Computed values

When Mg₃CaO₄ in Pmmm, orthorhombic is calculated with HSE06, the theoretical direct band gap is 5.728 eV.
When ScZnAlO₄ in R3m, rhombohedral (uniaxially strained by +2.4% along [0001], zero transverse strain) is calculated with mBJ, the theoretical direct band gap is 4.704 eV.
When Ba₂SrPbSe₄ in P2/m, monoclinic (+0.75% (001) biaxial strain) is calculated with GW (G0W0@HSE06), the theoretical direct band gap is 3.308 eV.
We ran optB88-vdW on tetragonal scheelite BiVO₄ in I4₁/a, tetragonal (-3% (110) biaxial strain) and found that its theoretical direct band gap is 2.204 eV.
We ran TPSSh on AgTl₂TaO₄ in Cm, monoclinic (in the KTl₂TaO₄ lattice) and found that its theoretical direct band gap is 3.573 eV.
We ran LDA on Ba₂AlTaO₆ in Fm3̄m, cubic (+1.5% uniaxial deformation along [001]) and found that its theoretical direct band gap is 3.496 eV.
We ran MN15 on MgCdHg₄Te₆ in P3m1, trigonal (+1.5% (0001) biaxial strain) and found that its theoretical direct band gap is 1.048 eV.
We ran PBEsol on Ag2Mg2In2TeSe5 in P1 and found that its theoretical direct band gap is 0.191 eV.
We ran DD-PBE0 on RbK4AuSb2 in R-3m and found that its theoretical direct band gap is 1.896 eV.
When In2SrCl2Br2 in C2/m is calculated with HSE06, the theoretical direct band gap is 3.510 eV.
When BeHg3S2Se2 in Fmm2 (-1% biaxial strain in the (001) plane) is calculated with HSE06, the theoretical direct band gap is 1.023 eV, the elastic strain energy is 1.014 meV/atom and the mean in-plane stress σ∥ (positive = tensile) is -0.685 GPa.
When Au2B2STe2Se in C2 is calculated with TPSSh, the theoretical direct band gap is 1.194 eV.